We ran DFT (r2SCAN) on interstitial N2 in amorphous In-Zn-O (In:Zn = 1:5) (charge 0, as an N2 molecule, with N bonded to no metal, and N bonded to Zn at 2.21 Å) (remark: a learned potential made the glass) and found that its N-N bond length is 1.099 Å, its highest harmonic wavenumber of the defect's atoms, with the host held is 2318 cm-1 and its mean Bader charge of that N is -0.07 e.

When an interstitial N2 molecule in amorphous InGaZnO4 of low density (5.53 g/cm³) (charge 0, as an N2 molecule, with N bonded to no metal, and N bonded to no metal) is calculated with DFT (r2SCAN) (remark: a learned potential made the glass), the N-N bond length is 1.094 Å, the highest harmonic wavenumber of the defect's atoms, with the host held is 2396 cm-1 and the mean Bader charge of that N is -0.03 e.

When interstitial N2 in amorphous In-Ga-O (In:Ga = 1:1) (charge 0, as an N2 molecule, with N bonded to no metal, and N bonded to no metal) is calculated with DFT (r2SCAN) (remark: a learned potential made the glass), the N-N bond length is 1.094 Å, the highest harmonic wavenumber of the defect's atoms, with the host held is 2388 cm-1 and the mean Bader charge of that N is -0.04 e.

When an interstitial N2 molecule in amorphous In-Ga-Zn oxide (In:Ga:Zn = 2:1:3) (charge 0, as an N2 molecule, with N bonded to no metal, and N bonded to no metal) is calculated with DFT (r2SCAN) (remark: a learned potential made the glass), the N-N bond length is 1.094 Å, the highest harmonic wavenumber of the defect's atoms, with the host held is 2392 cm-1 and the mean Bader charge of that N is -0.04 e.

We ran DFT (r2SCAN) on interstitial molecular N2 in amorphous Ga2O3 (charge 0, as an N2 molecule, with N bonded to no metal, and N bonded to no metal) (remark: a learned potential made the glass) and found that its N-N bond length is 1.092 Å, its highest harmonic wavenumber of the defect's atoms, with the host held is 2414 cm-1 and its mean Bader charge of that N is -0.02 e.

When interstitial N2 in amorphous In-Zn-O (In:Zn = 2:1) (charge 0, as an N2 molecule, with N bonded to Zn at 2.43 Å, and N bonded to no metal) is calculated with DFT (r2SCAN) (remark: a learned potential made the glass), the N-N bond length is 1.099 Å, the highest harmonic wavenumber of the defect's atoms, with the host held is 2312 cm-1 and the mean Bader charge of that N is -0.08 e.

We ran DFT (r2SCAN) on an interstitial N2 molecule in 4:2:3 amorphous In-Ga-Zn oxide (ratio In:Ga:Zn) (charge 0, as an N2 molecule, with N bonded to no metal, and N bonded to no metal) (remark: a learned potential made the glass) and found that its N-N bond length is 1.096 Å, its highest harmonic wavenumber of the defect's atoms, with the host held is 2355 cm-1 and its mean Bader charge of that N is -0.06 e.

When an interstitial N2 molecule in 1:2:1 amorphous In-Ga-Zn oxide (ratio In:Ga:Zn) (charge 0, as an N2 molecule, with N bonded to In at 2.53 Å, and N bonded to In at 2.50 Å) is calculated with DFT (r2SCAN) (remark: a learned potential made the glass), the N-N bond length is 1.092 Å, the highest harmonic wavenumber of the defect's atoms, with the host held is 2404 cm-1 and the mean Bader charge of that N is -0.03 e.

We ran DFT (r2SCAN) on interstitial N2 in amorphous In-Ga-O (In:Ga = 3:1) (charge 0, as an N2 molecule, with N bonded to no metal, and N bonded to no metal) (remark: a learned potential made the glass) and found that its N-N bond length is 1.097 Å, its highest harmonic wavenumber of the defect's atoms, with the host held is 2354 cm-1 and its mean Bader charge of that N is -0.06 e.